crystal & space group & system & functional & remark & electron affinity [eV] \\
\hline
In$_6$P$_2$As$_3$Sb & P2/m, No. 10 & (110) face, 3.4 Å thin film & LDA & - & 4.69 \\
Mg$_2$STe & I$\bar{4}$2d, No. 122 & (110) face, 10.7 Å thin film & PBEsol & - & 3.34 \\
BaPdO3 & P63mc & (10-10) surface, 14.7 Å film & LDA & - & 2.28 \\
CsVCl$_6$ & F$\bar{4}$3m, No. 216 & (110) face, 7.1 Å thin film & LDA & - & 6.19 \\
CdHfF$_6$ & - & (001) thin film, t ≈ 8 Å, outermost F atoms replaced with H & PBEsol & - & 4.45 \\
Hg$_2$SeTe & Pmn2$_1$, No. 31 & (010) face, 9.0 Å thin film & PBEsol+D3 & - & 4.42 \\
Mg$_2$MnCl$_6$ & - & O$_{\mathrm{Cl}}$ (next to 1 Mg and 2 Mn) in a sheet, 1/18 substitution & r²SCAN & doubtful & 6.05 \\
BaAl$_2$Te$_4$ & P4/nbm, No. 125 & (100) face, 8.4 Å thin film & r²SCAN+D3(BJ) & - & 3.29 \\